Simulation summary

formula; symmetry; experimental value; functional; result
PdSTe; Pca2_1; -; DFT (PBEsol); volume 21.3 Å³ per atom
RhPS4; C2/m; -; r2SCAN+D4; E_f -0.45 eV atom⁻¹
RbRh2P2; I4/mmm; -; r2SCAN meta-GGA; "lowest principal value of ρe-ph at room temperature from the r2SCAN functional 13.85 μΩ·cm; r2SCAN electrical resistivity anisotropy ratio (max/min) 20.75; electrical resistivity due to phonon scattering at 77 K, calculated with Ziman's formula and the r2SCAN functional 2.43 μΩ·cm; temperature coefficient of the phonon-limited resistivity at room temperature in r2SCAN 0.39 % per K; τ_Drude (300 K, r2SCAN) 20.4 fs; Drude plasma frequency calculated with r2SCAN 3.44 eV"
NNaO3; P-62c; "NNaO3 (nitratine, R-3c): refractive index 1.5 (at 589 nm, mean refractive index); NNaO3 (soda-niter, R-3c): size of the birefringence 0.251 (single crystal, at 589 nm)"; r2SCAN, of the electrons alone; "index of refraction (n) 1.433; birefringence 0.177"
ZnBe2N2; I4/mmm; -; r2SCAN meta-GGA; electron effective mass m* 0.55 m_0
INa; P6_3/mmc; INa (phase not stated): band gap 5.9 eV (single crystal, direct); HSE06 hybrid DFT; theoretical Eg 4.73 eV
CsCuZrSe3; Cmcm; -; r2SCAN+rVV10; static relative permittivity 78.2
P3PbSn2; C2/m; -; r2SCAN+rVV10; volume 26.5 Å³ per atom